Relaxed structures from a DFT study of interstitial H at the 1/2⟨110⟩ edge dislocation in Ag (Fm-3m)

They can include metastable forms and reference structures, such as a clean host or a free molecule. Learned potentials proposed many of the starting structures, and made any amorphous part.

The defect in the perfect supercell (Ag288H), relaxed in PBEsol with the first 44 atoms held:
289
Lattice="22.9323 0 0 11.4661 21.0646 0 0 0 9.93" pbc="T T T"
Ag 11.466 7.022 0
Ag 14.333 7.022 0
Ag 22.932 14.043 0
Ag 25.799 14.043 0
Ag 12.899 2.341 0.828
Ag 7.166 9.362 0.828
Ag 18.633 9.362 0.828
Ag 24.366 16.384 0.828
Ag 11.466 4.681 1.655
Ag 14.333 4.681 1.655
Ag 22.932 11.703 1.655
Ag 25.799 11.703 1.655
Ag 12.899 0 2.483
Ag 10.033 7.022 2.483
Ag 12.899 7.022 2.483
Ag 15.766 7.022 2.483
Ag 24.366 14.043 2.483
Ag 12.899 4.681 4.138
Ag 21.499 11.703 4.138
Ag 24.366 11.703 4.138
Ag 27.232 11.703 4.138
Ag 24.366 18.724 4.138
Ag 11.466 7.022 4.965
Ag 14.333 7.022 4.965
Ag 22.932 14.043 4.965
Ag 25.799 14.043 4.965
Ag 12.899 2.341 5.793
Ag 7.166 9.362 5.793
Ag 18.633 9.362 5.793
Ag 24.366 16.384 5.793
Ag 11.466 4.681 6.62
Ag 14.333 4.681 6.62
Ag 22.932 11.703 6.62
Ag 25.799 11.703 6.62
Ag 12.899 0 7.448
Ag 10.033 7.022 7.448
Ag 12.899 7.022 7.448
Ag 15.766 7.022 7.448
Ag 24.366 14.043 7.448
Ag 12.899 4.681 9.103
Ag 21.499 11.703 9.103
Ag 24.366 11.703 9.103
Ag 27.232 11.703 9.103
Ag 24.366 18.724 9.103
Ag 8.601 0 0.001
Ag 11.467 0 0.001
Ag 14.332 0 0.001
Ag 17.197 0.001 0.002
Ag 20.06 0 0
Ag 5.734 7.023 0
Ag 8.599 7.021 0
Ag 17.2 7.021 0
Ag 20.066 7.023 0
Ag 8.6 14.043 0.002
Ag 11.464 14.034 0.003
Ag 14.335 14.033 0.003
Ag 17.2 14.042 0.002
Ag 20.067 14.043 0
Ag 28.665 14.043 0
Ag 4.302 2.345 0.827
Ag 7.169 2.341 0.828
Ag 10.034 2.341 0.828
Ag 15.764 2.342 0.83
Ag 18.63 2.342 0.829
Ag 21.496 2.346 0.828
Ag 1.432 2.36 0.824
Ag 10.033 9.36 0.828
Ag 12.9 9.359 0.829
Ag 15.767 9.36 0.829
Ag 21.499 9.364 0.827
Ag 24.366 9.365 0.827
Ag 27.232 9.365 0.828
Ag 10.03 16.38 0.829
Ag 12.901 16.365 0.832
Ag 15.769 16.379 0.829
Ag 18.636 16.382 0.827
Ag 21.501 16.383 0.826
Ag 27.231 16.383 0.828
Ag 30.096 16.384 0.828
H 12.898 19.895 0.829
Ag 2.868 4.691 1.653
Ag 5.733 4.682 1.653
Ag 8.6 4.682 1.656
Ag 17.198 4.682 1.656
Ag 20.065 4.683 1.654
Ag 22.93 4.691 1.653
Ag 8.599 11.702 1.656
Ag 11.465 11.698 1.657
Ag 14.333 11.698 1.657
Ag 17.199 11.702 1.656
Ag 20.065 11.703 1.656
Ag 28.666 11.704 1.656
Ag 11.439 18.705 1.673
Ag 14.358 18.702 1.671
Ag 17.205 18.725 1.656
Ag 20.068 18.724 1.654
Ag 22.933 18.724 1.655
Ag 25.798 18.724 1.655
Ag 28.663 18.724 1.655
Ag 31.526 18.727 1.657
Ag 1.434 0.021 2.506
Ag 4.317 0.006 2.487
Ag 7.174 0.002 2.484
Ag 10.036 0 2.483
Ag 15.761 0.001 2.484
Ag 18.623 0.003 2.486
Ag 21.479 0.009 2.49
Ag 4.301 7.026 2.482
Ag 7.166 7.021 2.482
Ag 18.633 7.022 2.483
Ag 21.497 7.026 2.482
Ag 24.366 7.028 2.481
Ag 10.033 14.041 2.486
Ag 12.9 14.035 2.488
Ag 15.766 14.041 2.486
Ag 18.632 14.043 2.483
Ag 21.499 14.043 2.482
Ag 27.232 14.043 2.482
Ag 30.098 14.044 2.483
Ag 2.87 2.346 3.304
Ag 5.739 2.345 3.312
Ag 8.603 2.342 3.311
Ag 11.466 2.341 3.311
Ag 14.331 2.341 3.311
Ag 17.195 2.343 3.313
Ag 20.058 2.348 3.313
Ag 22.927 2.347 3.305
Ag 5.734 9.364 3.311
Ag 8.599 9.362 3.311
Ag 11.466 9.361 3.312
Ag 14.333 9.361 3.312
Ag 17.199 9.362 3.311
Ag 20.065 9.364 3.31
Ag 22.932 9.364 3.31
Ag 25.799 9.364 3.31
Ag 11.467 16.381 3.317
Ag 14.331 16.38 3.317
Ag 17.2 16.383 3.311
Ag 20.067 16.384 3.308
Ag 22.933 16.383 3.31
Ag 25.799 16.383 3.309
Ag 28.664 16.384 3.309
Ag 31.53 16.383 3.312
Ag 4.3 4.683 4.136
Ag 7.168 4.683 4.139
Ag 10.034 4.682 4.138
Ag 15.764 4.683 4.139
Ag 18.63 4.684 4.14
Ag 21.498 4.683 4.136
Ag 24.365 4.686 4.134
Ag 7.166 11.703 4.139
Ag 10.033 11.702 4.139
Ag 12.899 11.7 4.142
Ag 15.766 11.701 4.139
Ag 18.632 11.703 4.138
Ag 15.768 18.725 4.142
Ag 18.637 18.724 4.136
Ag 21.501 18.724 4.136
Ag 27.23 18.724 4.137
Ag 30.094 18.726 4.138
Ag 32.962 18.726 4.143
Ag 12.898 18.718 4.157
Ag 2.871 0 4.958
Ag 5.74 0.001 4.969
Ag 8.604 0.001 4.965
Ag 11.467 0 4.966
Ag 14.331 0.001 4.966
Ag 17.194 0.001 4.967
Ag 20.058 0.003 4.971
Ag 22.926 0.001 4.96
Ag 5.734 7.022 4.965
Ag 8.601 7.022 4.966
Ag 17.198 7.023 4.966
Ag 20.066 7.022 4.964
Ag 22.932 7.023 4.963
Ag 25.799 7.023 4.964
Ag 8.599 14.044 4.966
Ag 11.466 14.042 4.969
Ag 14.333 14.043 4.97
Ag 17.199 14.043 4.966
Ag 20.067 14.042 4.964
Ag 28.665 14.043 4.964
Ag 1.433 2.345 5.783
Ag 4.301 2.341 5.789
Ag 7.169 2.341 5.795
Ag 10.034 2.341 5.794
Ag 15.764 2.341 5.795
Ag 18.629 2.343 5.795
Ag 21.497 2.342 5.79
Ag 10.033 9.362 5.794
Ag 12.9 9.361 5.795
Ag 15.766 9.362 5.794
Ag 21.499 9.362 5.792
Ag 24.365 9.364 5.791
Ag 27.232 9.362 5.792
Ag 10.031 16.383 5.796
Ag 12.9 16.379 5.803
Ag 15.768 16.382 5.796
Ag 18.636 16.382 5.791
Ag 21.501 16.383 5.791
Ag 27.231 16.383 5.792
Ag 30.096 16.384 5.791
Ag 2.867 4.682 6.617
Ag 5.733 4.681 6.62
Ag 8.601 4.682 6.622
Ag 17.198 4.682 6.621
Ag 20.066 4.682 6.62
Ag 22.932 4.682 6.616
Ag 8.599 11.702 6.621
Ag 11.466 11.701 6.622
Ag 14.333 11.701 6.622
Ag 17.2 11.702 6.622
Ag 20.067 11.701 6.62
Ag 28.664 11.702 6.62
Ag 11.462 18.724 6.628
Ag 14.339 18.723 6.627
Ag 17.207 18.722 6.615
Ag 20.071 18.724 6.619
Ag 22.934 18.724 6.62
Ag 25.798 18.724 6.62
Ag 28.661 18.724 6.62
Ag 31.525 18.723 6.617
Ag 1.434 0.005 7.43
Ag 4.303 -0.002 7.443
Ag 7.171 -0.001 7.448
Ag 10.034 0 7.449
Ag 15.764 0 7.449
Ag 21.497 -0.001 7.444
Ag 4.3 7.023 7.447
Ag 7.166 7.021 7.447
Ag 18.633 7.021 7.448
Ag 21.5 7.023 7.446
Ag 24.366 7.025 7.444
Ag 15.767 14.041 7.45
Ag 18.635 14.041 7.446
Ag 21.501 14.042 7.447
Ag 27.231 14.043 7.447
Ag 30.097 14.041 7.447
Ag 18.628 0 7.45
Ag 10.032 14.042 7.45
Ag 12.9 14.039 7.452
Ag 2.865 2.344 8.269
Ag 5.735 2.341 8.273
Ag 8.601 2.34 8.276
Ag 11.466 2.341 8.276
Ag 14.332 2.341 8.276
Ag 17.198 2.341 8.278
Ag 20.065 2.342 8.275
Ag 22.934 2.345 8.27
Ag 5.734 9.363 8.275
Ag 8.599 9.36 8.276
Ag 11.466 9.361 8.276
Ag 14.333 9.361 8.275
Ag 17.2 9.361 8.275
Ag 20.066 9.363 8.275
Ag 22.933 9.364 8.274
Ag 25.799 9.364 8.274
Ag 11.463 16.378 8.282
Ag 14.337 16.378 8.281
Ag 17.207 16.377 8.274
Ag 20.07 16.382 8.273
Ag 22.934 16.383 8.275
Ag 25.798 16.383 8.275
Ag 28.663 16.383 8.274
Ag 31.526 16.38 8.274
Ag 4.3 4.683 9.1
Ag 7.167 4.681 9.103
Ag 10.033 4.681 9.103
Ag 15.766 4.681 9.103
Ag 18.633 4.681 9.103
Ag 21.499 4.684 9.1
Ag 24.366 4.69 9.098
Ag 7.167 11.704 9.104
Ag 10.031 11.698 9.103
Ag 12.9 11.697 9.105
Ag 15.768 11.698 9.104
Ag 18.633 11.703 9.103
Ag 12.898 18.704 9.08
Ag 15.785 18.716 9.096
Ag 18.642 18.722 9.1
Ag 21.503 18.723 9.102
Ag 27.229 18.724 9.103
Ag 30.091 18.723 9.102
Ag 32.948 18.718 9.099
Ag 2.894 0.019 9.914
Ag 5.739 -0.002 9.929
Ag 22.906 0.023 9.915
Ag 22.932 7.026 9.928
Ag 25.8 7.027 9.928

The defect in the perfect supercell (Ag288H), relaxed in PBEsol with the first 48 atoms held:
289
Lattice="22.9323 0 0 11.4661 21.0646 0 0 0 9.93" pbc="T T T"
Ag 5.733 7.022 0
Ag 8.6 7.022 0
Ag 17.199 14.043 0
Ag 20.066 14.043 0
Ag 7.166 2.341 0.828
Ag 10.033 9.362 0.828
Ag 12.899 9.362 0.828
Ag 24.366 9.362 0.828
Ag 27.232 9.362 0.828
Ag 18.633 16.384 0.828
Ag 17.199 11.703 1.655
Ag 20.066 11.703 1.655
Ag 7.166 0 2.483
Ag 4.3 7.022 2.483
Ag 7.166 7.022 2.483
Ag 10.033 7.022 2.483
Ag 18.633 14.043 2.483
Ag 11.466 9.362 3.31
Ag 25.799 9.362 3.31
Ag 7.166 4.681 4.138
Ag 15.766 11.703 4.138
Ag 18.633 11.703 4.138
Ag 21.499 11.703 4.138
Ag 18.633 18.724 4.138
Ag 5.733 7.022 4.965
Ag 8.6 7.022 4.965
Ag 17.199 14.043 4.965
Ag 20.066 14.043 4.965
Ag 7.166 2.341 5.793
Ag 10.033 9.362 5.793
Ag 12.899 9.362 5.793
Ag 24.366 9.362 5.793
Ag 27.232 9.362 5.793
Ag 18.633 16.384 5.793
Ag 17.199 11.703 6.62
Ag 20.066 11.703 6.62
Ag 7.166 0 7.448
Ag 4.3 7.022 7.448
Ag 7.166 7.022 7.448
Ag 10.033 7.022 7.448
Ag 18.633 14.043 7.448
Ag 11.466 9.362 8.275
Ag 25.799 9.362 8.275
Ag 7.166 4.681 9.103
Ag 15.766 11.703 9.103
Ag 18.633 11.703 9.103
Ag 21.499 11.703 9.103
Ag 18.633 18.724 9.103
Ag 2.874 0.001 0.002
Ag 5.735 0 0.001
Ag 8.597 0 0.001
Ag 11.459 0 0.003
Ag 11.465 7.023 0.001
Ag 14.332 7.022 -0.001
Ag 22.933 7.022 -0.001
Ag 25.8 7.023 0.001
Ag 8.6 14.039 0.006
Ag 14.335 14.042 -0.001
Ag 22.931 14.043 0
Ag 25.796 14.042 -0.001
Ag 28.665 14.04 0.006
Ag 1.436 2.342 0.83
Ag 4.301 2.342 0.83
Ag 10.03 2.342 0.83
Ag 12.896 2.341 0.832
Ag 15.765 2.341 0.822
Ag 21.499 2.34 0.821
Ag 18.633 2.355 0.806
Ag 7.167 9.36 0.829
Ag 15.766 9.363 0.826
Ag 18.633 9.364 0.825
Ag 21.499 9.363 0.826
Ag 10.04 16.377 0.828
Ag 12.904 16.382 0.825
Ag 15.768 16.383 0.826
Ag 21.498 16.382 0.828
Ag 24.363 16.383 0.826
Ag 27.227 16.378 0.829
Ag 30.099 16.38 0.835
Ag 17.198 4.689 1.648
Ag 20.066 4.691 1.647
Ag 31.542 18.715 1.648
Ag 2.867 4.682 1.656
Ag 5.733 4.682 1.656
Ag 8.598 4.682 1.656
Ag 11.465 4.682 1.657
Ag 14.333 4.68 1.653
Ag 22.931 4.68 1.653
Ag 8.601 11.697 1.657
Ag 11.468 11.702 1.655
Ag 14.334 11.702 1.655
Ag 22.932 11.702 1.655
Ag 25.798 11.702 1.655
Ag 28.665 11.696 1.657
Ag 11.474 18.722 1.657
Ag 14.338 18.723 1.652
Ag 17.201 18.724 1.654
Ag 20.065 18.724 1.655
Ag 22.929 18.723 1.654
Ag 25.792 18.722 1.658
Ag 28.657 18.715 1.651
Ag 18.632 0.03 2.397
Ag 1.443 -0.001 2.482
Ag 4.305 0 2.483
Ag 10.027 0 2.484
Ag 12.889 -0.001 2.483
Ag 15.748 0.001 2.475
Ag 21.517 0.001 2.475
Ag 12.9 7.021 2.482
Ag 15.765 7.025 2.48
Ag 18.632 7.027 2.479
Ag 21.5 7.026 2.48
Ag 24.365 7.021 2.483
Ag 10.036 14.036 2.484
Ag 12.903 14.041 2.482
Ag 15.768 14.043 2.483
Ag 21.498 14.042 2.483
Ag 24.363 14.041 2.482
Ag 27.23 14.037 2.485
Ag 30.099 14.031 2.486
Ag 2.868 2.341 3.312
Ag 5.734 2.342 3.311
Ag 8.598 2.341 3.311
Ag 11.463 2.341 3.313
Ag 14.329 2.341 3.31
Ag 22.936 2.341 3.309
Ag 17.193 2.356 3.3
Ag 20.072 2.358 3.299
Ag 5.733 9.36 3.311
Ag 8.6 9.36 3.312
Ag 14.332 9.363 3.31
Ag 17.199 9.366 3.308
Ag 20.067 9.365 3.308
Ag 22.934 9.364 3.31
Ag 11.473 16.378 3.309
Ag 14.337 16.382 3.308
Ag 17.201 16.383 3.31
Ag 20.065 16.383 3.311
Ag 22.93 16.382 3.31
Ag 25.793 16.378 3.311
Ag 28.658 16.363 3.311
Ag 31.541 16.364 3.31
Ag 4.3 4.682 4.138
Ag 10.032 4.682 4.139
Ag 12.898 4.681 4.138
Ag 15.762 4.69 4.135
Ag 18.632 4.689 4.131
Ag 21.502 4.691 4.134
Ag 24.366 4.682 4.137
Ag 7.167 11.696 4.141
Ag 10.035 11.698 4.139
Ag 12.9 11.703 4.138
Ag 24.366 11.703 4.139
Ag 27.231 11.698 4.139
Ag 30.1 18.633 4.141
Ag 12.911 18.722 4.136
Ag 15.771 18.723 4.137
Ag 21.495 18.723 4.136
Ag 24.356 18.722 4.138
Ag 27.217 18.716 4.139
Ag 32.982 18.714 4.139
H 30.1 20.482 4.142
Ag 0.023 0.003 4.967
Ag 2.874 0.001 4.966
Ag 5.735 0 4.966
Ag 8.597 0 4.966
Ag 11.458 0 4.966
Ag 14.31 0.003 4.968
Ag 17.121 0.031 5.002
Ag 20.143 0.033 5.003
Ag 11.466 7.022 4.965
Ag 14.331 7.025 4.965
Ag 17.199 7.028 4.961
Ag 20.066 7.028 4.962
Ag 22.934 7.025 4.965
Ag 25.798 7.021 4.965
Ag 8.601 14.032 4.969
Ag 11.466 14.042 4.966
Ag 14.333 14.043 4.965
Ag 22.933 14.043 4.965
Ag 25.799 14.043 4.966
Ag 28.664 14.032 4.97
Ag 1.442 2.345 5.796
Ag 4.303 2.343 5.794
Ag 10.027 2.343 5.795
Ag 12.889 2.346 5.796
Ag 15.75 2.358 5.793
Ag 18.632 2.359 5.788
Ag 21.513 2.357 5.792
Ag 7.166 9.36 5.795
Ag 15.765 9.364 5.792
Ag 18.632 9.366 5.791
Ag 21.499 9.365 5.792
Ag 10.032 16.382 5.795
Ag 12.9 16.384 5.791
Ag 15.766 16.383 5.792
Ag 21.499 16.383 5.793
Ag 24.365 16.384 5.793
Ag 27.233 16.381 5.796
Ag 30.1 16.365 5.806
Ag 2.869 4.684 6.621
Ag 5.733 4.682 6.621
Ag 8.597 4.683 6.621
Ag 11.462 4.684 6.622
Ag 14.327 4.685 6.622
Ag 17.196 4.693 6.615
Ag 20.068 4.693 6.614
Ag 22.936 4.686 6.621
Ag 8.6 11.698 6.624
Ag 11.466 11.703 6.622
Ag 14.333 11.703 6.62
Ag 22.933 11.703 6.62
Ag 25.799 11.704 6.621
Ag 28.665 11.698 6.624
Ag 11.472 18.726 6.619
Ag 14.336 18.724 6.619
Ag 17.201 18.724 6.62
Ag 20.065 18.724 6.62
Ag 22.93 18.724 6.62
Ag 25.793 18.726 6.621
Ag 28.657 18.717 6.636
Ag 31.539 18.717 6.635
Ag 4.305 0.001 7.448
Ag 10.027 0 7.449
Ag 12.898 7.023 7.448
Ag 15.764 7.026 7.446
Ag 18.632 7.028 7.444
Ag 21.5 7.026 7.446
Ag 24.367 7.023 7.448
Ag 12.9 14.043 7.447
Ag 15.767 14.043 7.447
Ag 21.498 14.042 7.447
Ag 24.364 14.043 7.447
Ag 27.233 14.043 7.45
Ag 1.446 0.002 7.45
Ag 12.886 0.002 7.451
Ag 15.749 0.004 7.458
Ag 18.632 0.004 7.452
Ag 21.514 0.004 7.456
Ag 10.032 14.043 7.45
Ag 30.098 14.037 7.454
Ag 2.871 2.343 8.278
Ag 5.734 2.342 8.277
Ag 8.597 2.341 8.277
Ag 11.46 2.343 8.279
Ag 14.322 2.345 8.28
Ag 17.194 2.346 8.261
Ag 20.069 2.346 8.26
Ag 22.94 2.344 8.278
Ag 5.733 9.361 8.277
Ag 8.6 9.361 8.277
Ag 14.332 9.363 8.275
Ag 17.199 9.366 8.273
Ag 20.066 9.365 8.273
Ag 22.933 9.363 8.275
Ag 11.468 16.383 8.273
Ag 14.335 16.383 8.274
Ag 17.2 16.383 8.274
Ag 20.065 16.383 8.275
Ag 22.931 16.383 8.274
Ag 25.798 16.384 8.274
Ag 28.666 16.38 8.286
Ag 31.532 16.38 8.286
Ag 4.301 4.682 9.104
Ag 10.03 4.683 9.105
Ag 12.895 4.684 9.105
Ag 15.765 4.682 9.099
Ag 18.632 4.685 9.092
Ag 21.499 4.682 9.099
Ag 24.368 4.684 9.105
Ag 7.167 11.7 9.107
Ag 10.033 11.702 9.104
Ag 12.901 11.702 9.103
Ag 24.365 11.702 9.102
Ag 27.232 11.703 9.104
Ag 12.905 18.723 9.102
Ag 15.769 18.724 9.101
Ag 21.497 18.723 9.102
Ag 24.362 18.724 9.102
Ag 27.224 18.721 9.107
Ag 30.098 18.725 9.109
Ag 32.975 18.721 9.105
Ag 0.011 -0.001 9.927
Ag 14.321 0 9.928
Ag 17.188 0.002 9.917
Ag 20.077 0.001 9.917
Ag 17.199 7.025 9.925
Ag 20.065 7.025 9.925
Ag 11.469 14.041 9.929
